Computed values

Q: What does PBEsol+D3(BJ) give for C14H4S12 (P-1) (at 6 GPa)?
A: The theoretical band gap is 0.51 eV.

Task: estimate the PET-OMat-S+D3(BJ) (machine-learned potential) result for Al4 As2 Ga1 Sb3 (I-4m2, no. 119) ((001) plane strained biaxially by -0.5%).
Answer: energy relative to the unstrained cell 0.369 meV/atom and mean in-plane stress, positive in tension -0.448 GPa

Task: estimate the r2SCAN+D3(BJ) result for C4 Cl3 Co1 O4 Si1 (R3, no. 146) (under an applied pressure of 4.5 GPa) (remark: doubtful).
Answer: hole mass (harmonic mean over directions) 5.437 m_e

Q: What does PBEsol give for a sheet of InGa2TeSe2 (+2% uniaxial strain in its plane, at right angles to a shortest lattice vector)?
A: The mean electron mass is 0.15 electron masses.